Calculated properties

Calculations on Ir2HgGa (space group P42/mmc) with DFT-PBEsol yield an electronic DOS in a window of about ±0.4 eV centered on the Fermi energy of 0.486 states/eV per atom.
With DFT-PBEsol, we obtain for EuZn (space group Pnma) an electronic DOS in a window of about ±0.4 eV centered on the Fermi energy of 2.397 states/eV per atom, a spin polarization P close to the Fermi level of 72.47 %, a Voigt–Reuss–Hill shear modulus of 10.77 GPa, a VRH-averaged elastic modulus E of 29.30 GPa, a highest spin moment of any atom of 6.857 μB and a Poisson's ratio (Voigt–Reuss–Hill average) of 0.360.
Calculations on Sc5HfN5 (space group #12) (at 6 GPa) with DFT-HSE06 yield an electronic DOS in a window of about ±0.4 eV centered on the Fermi energy of 0.223 states/eV per atom.
With DFT-PBEsol, we obtain for LaB2C (space group #166) an electronic DOS in a window of about ±0.4 eV centered on the Fermi energy of 0.303 states/eV per atom, a Voigt–Reuss–Hill shear modulus of 102.9 GPa, a VRH-averaged elastic modulus E of 250.7 GPa, an elastic modulus C11 of 336.2 GPa, an elastic modulus C12 of 66.94 GPa and an elastic modulus C13 of 73.14 GPa.
With DFT-r2SCAN, we obtain for Y6As5S (space group #12) an electronic DOS in a window of about ±0.4 eV centered on the Fermi energy of 0.162 states/eV per atom.
Calculations on ordered Zr0.25Ti0.75Se2 (space group #166) with rVV10 yield an electronic DOS in a window of about ±0.4 eV centered on the Fermi energy of 0.311 states/eV per atom, a Voigt–Reuss–Hill shear modulus of 13.67 GPa, a VRH-averaged elastic modulus E of 36.23 GPa, an elastic modulus C11 of 99.16 GPa, an elastic modulus C12 of 24.67 GPa and an elastic modulus C13 of 13.72 GPa.
Calculations on Sn3Bi2Se3Te3 (space group #12) (+3% biaxial strain parallel to (010)) with EV93 yield an electronic DOS in a window of about ±0.4 eV centered on the Fermi energy of 0.307 states/eV per atom.
With DFT-r2SCAN, we obtain for Ag8CuIn3 (space group #156) an electronic DOS in a window of about ±0.4 eV centered on the Fermi energy of 0.286 states/eV per atom.
Calculations on SrLaCd2Si2 (space group #51) with TM yield an electronic DOS in a window of about ±0.4 eV centered on the Fermi energy of 0.530 states/eV per atom.
With DFT-r2SCAN, we obtain for In8Ga3 (space group #12) (remark: doubtful: the k-mesh, or the interpolation on it, may be too coarse) an electronic DOS in a window of about ±0.4 eV centered on the Fermi energy of 0.388 states/eV per atom.
With AM05, we obtain for CaScMn2Ge2 (space group #164) (↑↑↓ spin order) an electronic DOS in a window of about ±0.4 eV centered on the Fermi energy of 0.862 states/eV per atom, a spin polarization P close to the Fermi level of -19.05 %, a highest spin moment of any atom of 3.054 μB and a relative total energy (ferromagnetic start = 0) of 26.80 meV per Mn atom.
With mTASK, we obtain for FeNb2S6 (space group #8) (56% unlike-species pairs, Cm ordering) an electronic DOS in a window of about ±0.4 eV centered on the Fermi energy of 0.185 states/eV per atom, a spin polarization P close to the Fermi level of 40.12 % and a highest spin moment of any atom of 2.156 μB.
With rVV10, we obtain for Cu3Ag6In2 (space group #12) an electronic DOS in a window of about ±0.4 eV centered on the Fermi energy of 0.291 states/eV per atom.
Calculations on Fe4Co3PdB4 (space group Amm2) (+3.6% shear strain between [100] and [010]) with DFT-PBEsol yield an electronic DOS in a window of about ±0.4 eV centered on the Fermi energy of 0.899 states/eV per atom, a spin polarization P close to the Fermi level of -31.69 %, a highest spin moment of any atom of 1.871 μB, an elastic strain energy of 4.233 meV atom⁻¹ and a shearing stress of 4.213 GPa.
With TASK, we obtain for Ba2ScBiO6 (space group #123) (33% unlike-species pairs, P4/mmm ordering) an electronic DOS in a window of about ±0.4 eV centered on the Fermi energy of 0.127 states/eV per atom.
With WC, we obtain for LaCu3O4 (space group #223) (at 4 GPa) an electronic DOS in a window of about ±0.4 eV centered on the Fermi energy of 0.398 states/eV per atom.
With HSE06+D3(BJ), we obtain for C4H12AuN2O6 (space group C2/c) (on the lattice of C4H12CuN2O6) (remark: doubtful: the cell isn't fully relaxed) an electronic DOS in a window of about ±0.4 eV centered on the Fermi energy of 0.110 states/eV per atom.
Calculations on Ti8AgPdZn2 (space group I4/mmm) (+0.5% uniaxial strain along [001]) with DFT-HSE06 yield an electronic DOS in a window of about ±0.4 eV centered on the Fermi energy of 0.432 states/eV per atom.
With r2SCAN+D3(BJ), we obtain for HfPtVS6 (space group P-31c) (remark: doubtful: the average over energy may be far from the value at the Fermi level itself, and can even change the other way) an electronic DOS in a window of about ±0.4 eV centered on the Fermi energy of 0.312 states/eV per atom.
Calculations on Hf3C2Sb (space group #194) (+1.5% biaxial strain parallel to (0001)) with DFT-HSE06 yield an electronic DOS in a window of about ±0.4 eV centered on the Fermi energy of 0.294 states/eV per atom.
With DFT-HSE06, we obtain for Sc2HfZr3Zn6 (space group #107) an electronic DOS in a window of about ±0.4 eV centered on the Fermi energy of 0.488 states/eV per atom.
With AM05, we obtain for SnAg3Au3In5 (space group P3m1) (remark: doubtful) an electronic DOS in a window of about ±0.4 eV centered on the Fermi energy of 0.420 states/eV per atom.
With DFT-r2SCAN, we obtain for Ti3Co3RuAl (space group #20) ([100], [010] shear strain component = +4.5%) an electronic DOS in a window of about ±0.4 eV centered on the Fermi energy of 0.400 states/eV per atom, a spin polarization P close to the Fermi level of 78.01 % and a highest spin moment of any atom of 1.215 μB.
Calculations on Hf3Co4Ge4 (space group #71) with optB86b-vdW yield an electronic DOS in a window of about ±0.4 eV centered on the Fermi energy of 0.689 states/eV per atom.